Simulation summary

compound & system & functional & remark & smallest bond length d(C–H) [angstrom] & largest bonded C–H distance [angstrom] & bonded C–N distance [angstrom] & length of the C–C bond [angstrom] & vertical offset Δz from the highest non-H atom of the pre-adsorption surface [angstrom] \\
\hline
OH-terminated α-cristobalite SiO2(101) bearing 4.9 single Si–OH groups per square nanometer & C atom (in C6H14NSi; bonded to 2 H, N and C; one of 2 alike) of the adsorbed product of the step O-H* + SiMe3(NC4H8) → O-SiMe2(NC4H8)* + CH4, θ = 0.61 nm⁻² & r²SCAN+rVV10 & the product may have lower forms & 1.09 & 1.10 & 1.48 & 1.53 & 1.6 \\